| compound | symmetry | theory | result |
|---|---|---|---|
| BiAl2Se4 | P4/nnc | r²SCAN+rVV10 | Se 4p-band center vs. VBM (occupied states) -2.04 eV |
| CoSn₂Br₆ | C2/c | r²SCAN+U+rVV10 | Br 4p-band center vs. VBM (occupied states) -2.42 eV |
| CsLuMnS₃ | Cmcm | r²SCAN+rVV10 | Mn 3d-band center vs. VBM (occupied states) -2.38 eV; S 3p orbital occupancy per atom 4.9; S 3p-band center vs. VBM (occupied states) -2.39 eV |
| MnIn2I4 | P21/m | r²SCAN+U+rVV10 | I 5p-band center vs. VBM (occupied states) -2.22 eV |
| MnSn5Cl12 | C2/m | r²SCAN+U+rVV10 | Cl 3p-band center vs. VBM (occupied states) -2.68 eV |
| Ba₂ZnHfSe₅ | Cmc2₁ | r²SCAN+rVV10 | Se 4p-band center vs. VBM (occupied states) -2.00 eV |
| Cs₃AsBr₆ | P2₁/c | r²SCAN+rVV10 | Br 4p-band center vs. VBM (occupied states) -1.31 eV |
| Ba10Sn5Te14S6 | Pm | r²SCAN+rVV10 | Te 5s-band center vs. VBM (occupied states) -9.96 eV; Te 5p orbital occupancy per atom 4.9; Te 5p-band center vs. VBM (occupied states) -1.27 eV; S 3p orbital occupancy per atom 5.0; S 3p-band center vs. VBM (occupied states) -1.90 eV |
| SrIn2Te2Se2 | Cccm | r²SCAN+rVV10 | Te 5p-band center vs. VBM (occupied states) -1.70 eV; Se 4p orbital occupancy per atom 4.7; Se 4p-band center vs. VBM (occupied states) -1.84 eV |
| Rb2LiAlSb2 | Ibam | r²SCAN+rVV10 | Sb 5p-band center vs. VBM (occupied states) -1.47 eV |
| Bi₂TeSeCl₂ | P3m1 | r²SCAN+rVV10 | Te 5p-band center vs. VBM (occupied states) -1.58 eV; Se 4p orbital occupancy per atom 4.4; Se 4p-band center vs. VBM (occupied states) -2.02 eV; Cl 3p orbital occupancy per atom 5.5; Cl 3p-band center vs. VBM (occupied states) -2.82 eV |
| Al₂Se₂BrCl | Cm | r²SCAN+rVV10 | Cl 3p-band center vs. VBM (occupied states) -2.17 eV |
| K₂CeMgSe₄ | P2/m | r²SCAN+rVV10 | Se 4p-band center vs. VBM (occupied states) -1.27 eV |
| Cs₂SnTe₂Se | C2/m | r²SCAN+rVV10 | Te 5s-band center vs. VBM (occupied states) -9.71 eV; Te 5p orbital occupancy per atom 4.8; Te 5p-band center vs. VBM (occupied states) -0.83 eV; Se 4p orbital occupancy per atom 4.7; Se 4p-band center vs. VBM (occupied states) -2.04 eV |
| TlAg₂ICl₆ | P1 | r²SCAN+rVV10 | I 5p-band center vs. VBM (occupied states) -2.32 eV; Cl 3p orbital occupancy per atom 5.4; Cl 3p-band center vs. VBM (occupied states) -2.62 eV |
| CaLaAgSe3 | Cmcm | r²SCAN+rVV10 | Se 4p-band center vs. VBM (occupied states) -2.09 eV |
| K4CoP2S8 | P-1 | r²SCAN+rVV10 | S 3p-band center vs. VBM (occupied states) -2.97 eV |
| Mg₂In₂Se₄S | P3̄m1 | r²SCAN+rVV10 | S 3p-band center vs. VBM (occupied states) -2.03 eV |
| RbLiThCl₆ | P3̄1c | r²SCAN+rVV10 | Cl 3p-band center vs. VBM (occupied states) -0.82 eV |
| Tl₂MnCl₄ | P2₁/m | r²SCAN+U+rVV10 | Cl 3p-band center vs. VBM (occupied states) -1.98 eV |
| CaAg2GeSe4 | Pmn21 | r²SCAN+rVV10 | Se 4p-band center vs. VBM (occupied states) -2.50 eV |
| RbSb2Te4 | P-1 | r²SCAN+rVV10 | Te 5s-band center vs. VBM (occupied states) -10.85 eV; Te 5p orbital occupancy per atom 4.4; Te 5p-band center vs. VBM (occupied states) -2.29 eV |
| Rb2GeTeS2 | C2/m | r²SCAN+rVV10 | Te 5s-band center vs. VBM (occupied states) -9.80 eV; Te 5p orbital occupancy per atom 4.7; Te 5p-band center vs. VBM (occupied states) -1.03 eV; S 3p orbital occupancy per atom 4.8; S 3p-band center vs. VBM (occupied states) -2.27 eV |
| NaLi2CeBi2 | P-3m1 | r²SCAN+rVV10 | Bi 6p-band center vs. VBM (occupied states) -1.83 eV |